DFT results

Calculations on NaLi3C2O6 [C2/m] with DFT (PBE) yield a mean separation ⟨d⟩ between sodium and its 6 closest neighbors of 2.357 angstrom and a mean separation ⟨d⟩ between lithium and its 6 closest neighbors of 2.282 angstrom.
Calculations on NaAg2In3S6 [C2/m] with DFT (PBEsol) yield a mean separation ⟨d⟩ between sodium and its 6 closest neighbors of 2.803 angstrom and a mean separation ⟨d⟩ between silver and its 6 closest neighbors of 2.740 angstrom.
With DFT (PBEsol), we obtain for monoclinic Na2LiSc3N3Cl3 [Cm] a mean separation ⟨d⟩ between sodium and its 6 closest neighbors of 2.660 angstrom and a mean separation ⟨d⟩ between lithium and its 6 closest neighbors of 2.467 angstrom.
Calculations on monoclinic NaLiCoAlO4 [Cm] with DFT (PBEsol) yield a mean separation ⟨d⟩ between sodium and its 6 closest neighbors of 2.246 angstrom and a mean separation ⟨d⟩ between lithium and its 6 closest neighbors of 2.200 angstrom.